Formula	Space group	Theory	Result
Ga$_{2}$PSb	R3m, rhombohedral	r²SCAN	DOS near E$_{F}$ (about ±0.4 eV) 0.032 states/eV per atom
CPd$_{4}$	Pm$\bar{3}$m, cubic	PBE	lowest ω$_{opt}$(Γ) (< 0 if imaginary) -162.5 cm^-1